optB88-vdW//rev-vdW-DF2 run on the reaction CH3CH2CCHCCHCH* → CH3CHCCHCCHCH* + H* on Co/Si-terminated CoSi2(110) (remark: not checked against measurements) finished: energy change of the surface reaction, each species adsorbed on its own = 0.12 eV